DFT results

We ran r2SCAN+rVV10 with HSE06 band edges on tetragonal CdZnTe2 (112) [zincblende (110)] on top of tetragonal AgAlSe2 (101) and found that its valence band lineup (CdZnTe2 measured from AgAlSe2) is 0.537 eV and its conduction band lineup (CdZnTe2 measured from AgAlSe2) is -0.246 eV. When P41212 Ti5Si4(101) on F-43m BAs(110), fit 2 is calculated with r2SCAN+rVV10, the shortest film–substrate distance is 1.96 angstrom and the interface dipole Δ is -0.465 eV. When a-HfO2 covered by Pt3Ni is calculated with r2SCAN with HSE06 band edges (remark: a learned potential made the glass; doubtful), the EF − Ev at the interface is 2.90 eV. When I41/a CaMoO4(112) on P-1 Ca2V2O7(101) is calculated with r2SCAN+rVV10 with HSE06 band edges, the valence band lineup (CaMoO4 measured from Ca2V2O7) is -0.142 eV and the conduction band lineup (CaMoO4 measured from Ca2V2O7) is 0.168 eV.